Computed values

Formula  Case  Functional  Remark  Result
amorphous In-Ga oxide (In:Ga = 2:1)  hydroxyl's O at interstitial H (charge +1)  LAK on r²SCAN geometries  such values missed their lab check; a learned potential made the glass; some sites include a lasting rearrangement of the glass  mean abs(C_Q) of ¹⁷O over 11 sites coordinated by 3 In 4.82 MHz; average absolute ¹⁷O quadrupole coupling constant C_Q for the 3 sites where O is bonded to 1 In and 1 Ga 6.04 MHz; average absolute ¹⁷O quadrupole coupling constant C_Q for the 7 sites where O is bonded to 1 In and 2 Ga 4.72 MHz
amorphous In-Ga-O with In:Ga = 3:1  In atom (bonded to 5 O; 2.82 Å from the defect) at interstitial H (charge -1; as H on metal; nearest metals In at 1.8 Å, In at 2.1 Å, In at 2.3 Å, In at 2.8 Å and In at 3.5 Å)  HSE06 on r²SCAN geometries  such values missed their lab check, which had only other elements; a learned potential made the glass; usually not the lowest form at this charge  C_Q(¹¹⁵In) -172 MHz
bare SnO₂(110) in the rutile structure  ordered monolayer of the alcohol C12H26O (R-OH → RO* + H*, R = dodecyl, H* on a surface anion), areal density 3.11 nm⁻², 2-molecule supercell  rev-vdW-DF2  this kind of calculation missed its lab check; sensitive to the slab's thickness  molecular layer thickness, taken as the vertical distance from the uncoated surface's top atom to the layer's top atom, H not counted 8.9 Å
SiO₂-on-Si₃N₄ structure  N atom (bonded to 3 Si at 1.71 to 2.06 Å; 3.2 Å from the defect's centre; 3.2 Å into the amorphous Si3N4 from the interface) at an O vacancy (charge -1; spin moment 1 μB; 0.3 Å into the amorphous Si3N4 from the interface) in a stack  PBEsol ΔSCF on HSE06 geometries  atoms' shifts narrowly missed their lab check; one small model of the interface; the carrier is trapped on other atoms nearby  ΔE_B^initial(N 1s) vs. the same atom without the defect -1.32 eV; final-state (screening) contribution to the N 1s binding energy shift relative to the same atom in the defect-free structure -0.08 eV
substitutional Ru on the Al site 2.1 Å beneath the Al/Ru-terminated (110) surface of RuAl  -  rev-vdW-DF2  this method missed its lab check on pure metals; magnetic, but relaxed without spin; reference state: magnetic, but relaxed without spin  E_segr from a like site at 4.2 Å depth to this site (negative if exothermic) -0.01 eV
water-induced Si–O bond scission in aqueous SiF₃-OSiH₃ (a molecular model of SiO₂)  associative route in pure H₂O, 2 explicit waters in addition to the reactants  DLPNO-CCSD(T)/CBS//B3LYP-D4 plus ωB97M-V/SMD solvation  this method missed its lab check; no saddle was found, so a constrained structure stands in for it  free energy of the Si–O bond-forming transition state TS1 relative to the isolated reactants at 25 °C 25.1 kJ/mol
adsorbed Al(CH₃)₂Cl on CoAl(110) (mixed Al/Co termination, PF₃ precoverage 3.3 nm⁻²)  slab cell with a surface area of 0.91 nm²  r²SCAN+rVV10//rev-vdW-DF2  the same calculation in rev-vdW-DF2 missed its lab check on clean surfaces; an adsorbate has partly split; an adsorbed state may be short-lived; it may split as it lands; the slab's lower magnetic state isn't used  adsorption energy difference from the bare surface (positive if weaker) 0.06 eV
the aqueous oxidation of the Si-H bond of SiF3-H by H2O2 with F⁻  3 further explicit waters, etchant at 1 mol/L, its parts already together, multistep oxidation  LC-ωPBE-D3(BJ)/SMD//B3LYP-D4  this method missed its lab check; no saddle was found, so a constrained structure stands in for it  free energy of the Si–O bond-forming transition state TS1 relative to the isolated reactants at 25 °C 23.8 kJ/mol
amorphous In-Zn oxide (In:Zn = 5:1)  O atom (neighbours In at 2.09 Å (which has 5 O), In at 2.11 Å (5 O), In at 2.35 Å (6 O), In at 2.39 Å (6 O)), defect-free, quenched sample 2, 1 eV broadening, energy scale calibrated to ZnO's measured peak  r²SCAN with half a core hole  such values missed their lab check; a learned potential made the glass  O K-edge onset energy (σ = 0.25 Mb) 531.56 eV; normalized first moment of the O K-edge XAS spectrum over 528–548 eV 538.03 eV; energy position of peak 1 of 2 in the O K-edge X-ray absorption near-edge structure 533.6 eV; O K-edge photoabsorption peak location (no. 2 of 2) 536.2 eV
otherwise clean Si0.5Ge0.5(001)-2×1, strained to the lattice of Si (−2.0%)  reaction SiHCl* → SiH* + Cl* (decomposition of an adsorbed fragment; the group's Cl moves to a surface Si atom that is two bonds from its site) bridging the two atoms of one dimer (Si and Si), 2.36 nm² cell  RPBE//r²SCAN+rVV10  not checked against measurements; one random arrangement of the alloy  net energy change on reaction, ΔE 0.05 eV
hydroxylated α-Al2O3(0001), with 15.3 bridging OH per nm²  C atom (bonded to N and 3 C) of intact adsorbed Ta(NtBu)(NMe2)3, coverage 0.73 per nm²  HSE06 ΔSCF on r²SCAN+rVV10 geometries  its lab check passed, but had no case like this  C 1s BE (vs. E_vac of the adsorbate-free surface, one-point calibration to experiment) 290.01 eV
amorphous InGaZnO4 (cooled at 3 K/ps)  O atom (bonded to 1 Ga and 3 Zn; 3.62 Å from the defect) at interstitial H (charge -1; as a hydroxyl; nearest metals Ga at 2.4 Å, Ga at 2.4 Å, Zn at 2.6 Å, Ga at 3.2 Å and Ga at 3.3 Å)  DFT (r2SCAN)  such values missed their lab check; a learned potential made the glass; it may ionize in a larger cell; metals trap two of the electrons, and in HSE06 such forms are almost never as stable as charge +1  ¹⁷O quadrupolar coupling constant C_Q -2.91 MHz; asymmetry parameter η of the electric field gradient tensor 0.44
amorphous Ga-Zn-O with Ga:Zn = 2:1  Zn atom (bonded to 4 O; 2.52 Å from the defect) at interstitial H (charge +1; as a hydroxyl; nearest metals Zn at 2.3 Å, Ga at 2.4 Å, Zn at 2.5 Å, Ga at 2.7 Å and Ga at 3.2 Å)  HSE06 on r²SCAN geometries  such values missed their lab check; a learned potential made the glass; includes a lasting rearrangement of the glass  nuclear quadrupole coupling constant C_Q of ⁶⁷Zn 29.0 MHz
OH-covered wurtzite ZnO(0001) with 5.6 bridging OH groups per nm²  reaction OH* + N2H4 → NHNH2* + H2O (surface group's replacement), in-plane supercell area 1.08 nm²  RPBE//r²SCAN+rVV10  not checked against measurements; the polar slab has an unscreened field; the product isn't quite the equation's  energy of the separated products relative to the separated reactants -0.06 eV; E_rxn with the gaseous product still adsorbed, relative to the separated reactants -0.61 eV; energy required to desorb the gaseous product 0.55 eV
O-on-As defect near the interface of Al₂O₃ on an As-terminated In₀.₅Ga₀.₅As(001) substrate  7.3 Å into the In₀.₅Ga₀.₅As from interface 1, the upper As-terminated (001) face of In₀.₅Ga₀.₅As against Al₂O₃, site bonded to 2 Ga + 2 In  HISS  one site in one model; the same calculation in HSE06 missed its lab check  trap energy E_T − E_V for the +1/-1 transition, with respect to the In₀.₅Ga₀.₅As valence band 0.82 eV
4H-SiC (P63mc) doped with beryllium to 3.0×10²¹ cm⁻³ (6.25% of the carbon sites)  ordered neutral k-site dopants, 4 Si neighbors, undoped-host lattice (r2SCAN), site sym. 3m, w/o SOC  TASK on r²SCAN geometries  not checked against measurements; another form is close in energy, and other methods may prefer it  spin magnetic moment per dopant atom 0.28 μB; on-site magnetic moment of beryllium 0.07 μB; magnetic moment on the nearest neighbors of Be 0.06 μB